Computed values

hydroxylated low-cristobalite SiO2(101) with 4.9 non-geminal silanols per nm², etch step (*NH)2(*O)SiF + HF(g) + HF(g) → (*NH)(*O)SiF2···*NH2 + HF(g) (HF adding across the Si-N back bond, with a second HF as the proton's relay; NH in place of two of the site's O neighbours), 1.63 nm² surface cell by HSE06-D3(BJ)//r2SCAN+rVV10 (remark: r2SCAN+rVV10 missed its lab check on barriers; a higher saddle may lie on the way; the saddle covers only a later part of the step) → activation energy Ea, referenced to the adsorbed state 0.46 eV, ΔETS (relative to the separated reactants) -0.52 eV
H-terminated Si(001)-(2×1) stepped surface whose SB step edges are not rebonded, reaction Si3H8(g) + H* → SiH3* + Si2H6(g) (exchange with a surface group; the molecule's Si atom gives one of its own H atoms to the leaving group, and takes the surface's) at a surface Si atom at a step's edge, 4.73 nm² surface cell by HSE06-D3(BJ)//r2SCAN+rVV10 (remark: not checked against measurements) → Ea (relative to the adsorbed state) 1.64 eV, energy of the transition state above the separated reactants 1.10 eV, reverse barrier from the adsorbed products 1.68 eV, effective energy barrier including the desorption step (largest climb from any state to any later state) 1.69 eV